PET-OMat-S+D3(BJ) (machine-learned potential) predicts that selenium-site arsenic (AsSe) (site 2 of 3) in Zn5S2Se3 (Cm) (1-in-9 replacement) has a substitution energy of 1.9 eV.
PET-OMat-S (machine-learned potential) gives Fe substituting for Co in Zr2CoNiSb2 (Fdd2) (1 in 4) a substitution energy of 0.0 eV.
MACE-MPA-0 (machine-learned potential) predicts that the Ni-Li-Cu compound Ni7Li4Cu (Pm) has a transverse speed of sound in a polycrystal of 2.678 km/s and an elastic Debye temperature of 393.9 K.
HSE06 predicts that RbLiSnBr5Cl (P1) has a calculated band gap of 3.2 eV.
HSE12s+SOC gives a (100) surface slab of Mg-La-Y compound MgLaY (t ≈ 8 Å, outermost Mg atoms replaced with Zn) a calculated band gap of 0.0 eV.
HISS gives a (11-20) surface slab of Ag-Cu compound AgCu2 (t_film ≈ 8 Å, surface ∥ parent {211}_cubic, outermost Ag → Rh) a work function of 4.6 eV.
HSE06 predicts that the indium gallium aluminum phosphide InGaAl3P5 (P1) has a calculated widest gap near the Fermi level of 2.062 eV and a calculated gap between filled and empty levels of 2.062 eV.
PET-OMAD-S (machine-learned potential) predicts that Y2NbVSe8 (I-4) has a highest zone-centre vibration of the computed cell of 333.9 cm⁻¹.